Calculated properties

When a freestanding 1.1-nm-thick (100)-oriented thin film of cubic CoSi (P2_13) (20 atomic layers, both faces Co/Si-terminated and cut 0.87 Å above the next Co/Si layer, with 5.2 F atoms/nm² adsorbed in an ordered layer on the top face, 300 K, current along the more conductive in-plane <100> axis, by projection on atomic spheres) is calculated with DFT-r2SCAN (remark: magnetic here, unlike the bulk, perhaps spuriously; functionals differ widely on its moments), the G_layer/G_total (ballistic, layer 12 from the top, Co) is 8.2 %, the G_layer/G_total (ballistic, layer 13 from the top, Co) is 8.8 %, the G_layer/G_total (ballistic, layer 14 from the top, Si) is 0.8 %, the G_layer/G_total (ballistic, layer 15 from the top, Si) is 0.5 %, the G_layer/G_total (ballistic, layer 16 from the top, Co) is 8.0 % and the G_layer/G_total (ballistic, layer 17 from the top, Co) is 14.7 %.

When a freestanding 4.05-nm-thick (111)-oriented thin film of cubic Au (Fm-3m) (17 atomic layers, 300 K, current along [10-1], by projection on atomic spheres) is calculated with DFT-r2SCAN, the proportion of the total ballistic conductance G_bal in atomic plane 1, counting from the top is 6.3 %, the proportion of the total ballistic conductance G_bal in atomic plane 2, counting from the top is 5.8 %, the proportion of the total ballistic conductance G_bal in atomic plane 3, counting from the top is 5.8 %, the proportion of the total ballistic conductance G_bal in atomic plane 4, counting from the top is 5.8 %, the proportion of the total ballistic conductance G_bal in atomic plane 5, counting from the top is 5.8 % and the proportion of the total ballistic conductance G_bal in atomic plane 6, counting from the top is 5.8 %.

When a free-standing 2.9 nm thick (110) film of Mo (Im-3m) (13 atomic layers, with 7.1 N atoms/nm² adsorbed in an ordered layer on the top face, 300 K, current along [1-1-1], by projection on atomic spheres) is calculated with DFT-r2SCAN, the proportion of the total ballistic conductance G_bal in atomic plane 12, counting from the top is 6.9 % and the proportion of the total ballistic conductance G_bal in atomic plane 13, counting from the top is 13.1 %.

When a freestanding 0.37-nm-thick (111)-oriented thin film of cubic TiN (Fm-3m) (3 atomic layers, both faces Ti-terminated, 300 K, current along [10-1], by projection on atomic spheres) is calculated with DFT-r2SCAN (remark: magnetic here, unlike the bulk, perhaps spuriously), the G_layer/G_total (ballistic, layer 1 from the top, Ti) is 48.8 % and the G_layer/G_total (ballistic, layer 2 from the top, N) is 2.4 %.